Simulation summary

When a hexagonal VP(101̄0)/hexagonal LiO(101̄2) stack is calculated with r²SCAN+rVV10 with HSE06 band edges (remark: this method failed a lab check: a barrier's change between two metals on one substrate), the E_c − E_F at the interface is 0.926 eV and the E_F − E_v at the interface is 3.44 eV.

When a β-W(110)/cubic Lu₂O₃(110) stack is calculated with r²SCAN+rVV10 with HSE06 band edges (remark: this method failed a lab check: a barrier's change between two metals on one substrate), the E_c − E_F at the interface is 1.73 eV and the E_F − E_v at the interface is 3.98 eV.

We ran r²SCAN+rVV10 with HSE06 band edges on a δ-Ni₂Si(001)/β-TeO₃(101̄1) stack (remark: this method failed a lab check: a barrier's change between two metals on one substrate) and found that its E_c − E_F at the interface is -0.335 eV and its E_F − E_v at the interface is 3.48 eV.

We ran r²SCAN+rVV10 with HSE06 band edges on a bcc Ta(100)/chalcopyrite AgAlTe₂(101) stack (remark: this method failed a lab check: a barrier's change between two metals on one substrate) and found that its E_c − E_F at the interface is 0.749 eV and its E_F − E_v at the interface is 1.21 eV.

We ran r²SCAN+rVV10 with HSE06 band edges on a fcc Rh(111)/cubic Sc₂O₃(100) stack (remark: this method failed a lab check: a barrier's change between two metals on one substrate) and found that its E_c − E_F at the interface is 2.32 eV and its E_F − E_v at the interface is 3.37 eV.

When the CaSi₂/Ge(111) interface is calculated with r²SCAN with HSE06 band edges, the E_c − E_F at the interface is 0.558 eV and the E_F − E_v at the interface is 0.0945 eV.

We ran r²SCAN+rVV10 with HSE06 band edges on a hexagonal Nb₂AlC(0001)/tetragonal Cu₂ZnGeSe₄(101) stack (remark: this method failed a lab check: a barrier's change between two metals on one substrate) and found that its E_c − E_F at the interface is -0.120 eV and its E_F − E_v at the interface is 0.915 eV.

We ran r²SCAN+rVV10 with HSE06 band edges on the monolayer ZrS₃/NbSe₂ interface (remark: this method failed a lab check: a barrier's change between two contacts, against spectra) and found that its E_c − E_F at the interface is 1.06 eV and its E_F − E_v at the interface is 0.968 eV.

We ran r²SCAN+rVV10 with HSE06 band edges on the monolayer MoTe₂/Nb(110) interface (remark: this method failed a lab check: a barrier's change between two contacts, against spectra) and found that its E_c − E_F at the interface is 0.631 eV and its E_F − E_v at the interface is 0.745 eV.

We ran r²SCAN with HSE06 band edges on the HfSi/Ga₂AsP(001) interface (remark: this method failed a lab check: a barrier's change between two contacts on one III–V crystal; this method failed a lab check: a barrier's change between two nitrides or other such compounds on Si or Ge) and found that its E_c − E_F at the interface is 1.02 eV and its E_F − E_v at the interface is 0.792 eV.

We ran r²SCAN with HSE06 band edges on the Au/AlP(110) interface (remark: this method failed a lab check: a barrier's change between two contacts on one III–V crystal; this method failed a lab check: a barrier's change between two nitrides or other such compounds on Si or Ge) and found that its E_c − E_F at the interface is 1.00 eV and its E_F − E_v at the interface is 1.26 eV.

When a cubic Nb₃Pt(100)/rock-salt KF(100) stack is calculated with r²SCAN+rVV10 with HSE06 band edges (remark: this method failed a lab check: a barrier's change between two metals on one substrate), the E_c − E_F at the interface is 1.90 eV and the E_F − E_v at the interface is 6.50 eV.

When a tetragonal Zr₃Si(110)/M'-GdTaO₄(001) stack is calculated with r²SCAN+rVV10 with HSE06 band edges (remark: this method failed a lab check: a barrier's change between two metals on one substrate; 4f levels left out), the E_c − E_F at the interface is 0.763 eV and the E_F − E_v at the interface is 4.84 eV.

When the TiGe₂/InAlP₂(001) interface is calculated with r²SCAN with HSE06 band edges (remark: this method failed a lab check: a barrier's change between two contacts on one III–V crystal; this method failed a lab check: a barrier's change between two nitrides or other such compounds on Si or Ge), the E_c − E_F at the interface is 1.27 eV and the E_F − E_v at the interface is 0.966 eV.

When a tetragonal TaP(103)/orthorhombic ScAlN₂(010) [wurtzite (10-10)] stack, coincidence cell 3 is calculated with r²SCAN+rVV10 with HSE06 band edges (remark: this method failed a lab check: a barrier's change between two metals on one substrate), the E_c − E_F at the interface is 1.99 eV and the E_F − E_v at the interface is 2.22 eV.

When the monolayer WSSe (Se side down)/In(001) interface is calculated with r²SCAN+rVV10 with HSE06 band edges (remark: this method failed a lab check: a barrier's change between two contacts, against spectra), the E_c − E_F at the interface is 0.822 eV and the E_F − E_v at the interface is 1.11 eV.

When P4/nmm ZrSiSe(001) on P42/nmc ZrO2(001) is calculated with r²SCAN+rVV10 with HSE06 band edges (remark: this method failed a lab check: a barrier's change between two metals on one substrate), the E_c − E_F at the interface is 1.29 eV and the E_F − E_v at the interface is 4.40 eV.

When a hexagonal Hf(101̄0)/wurtz-stannite Cu₂CdSiSe₄(110) stack is calculated with r²SCAN+rVV10 with HSE06 band edges (remark: this method failed a lab check: a barrier's change between two metals on one substrate), the E_c − E_F at the interface is 0.602 eV and the E_F − E_v at the interface is 0.972 eV.

When a cubic YP(100)/zinc-blende BeTe(100) stack is calculated with r²SCAN+rVV10 with HSE06 band edges (remark: this method failed a lab check: a barrier's change between two metals on one substrate), the E_c − E_F at the interface is 2.25 eV and the E_F − E_v at the interface is 0.134 eV.

We ran r²SCAN+rVV10 with HSE06 band edges on a hexagonal V₂AlC(0001)/orthorhombic GeSe(100) stack (remark: this method failed a lab check: a barrier's change between two metals on one substrate) and found that its E_c − E_F at the interface is 0.0595 eV and its E_F − E_v at the interface is 1.27 eV.

When an orthorhombic ScGe(010)/zinc-blende AlSb(100) stack is calculated with r²SCAN+rVV10 with HSE06 band edges (remark: this method failed a lab check: a barrier's change between two metals on one substrate), the E_c − E_F at the interface is 1.04 eV and the E_F − E_v at the interface is 0.513 eV.

We ran r²SCAN+rVV10 with HSE06 band edges on Rh(001) on YAlO3(100) (orthorhombic perovskite structure) and found that its E_c − E_F at the interface is 3.71 eV.

When a hexagonal Ti(0001)/cubic InAs(111)A stack is calculated with r²SCAN+rVV10 with HSE06 band edges (remark: this method failed a lab check: a barrier's change between two metals on one substrate), the E_c − E_F at the interface is 0.0182 eV and the E_F − E_v at the interface is 0.273 eV.

We ran r²SCAN+rVV10 with HSE06 band edges on a tetragonal TiAlN₂(001) [rock salt (100)]/antifluorite Mg₂Si(111) stack (remark: this method failed a lab check: a barrier's change between two metals on one substrate) and found that its E_c − E_F at the interface is -0.124 eV and its E_F − E_v at the interface is 0.662 eV.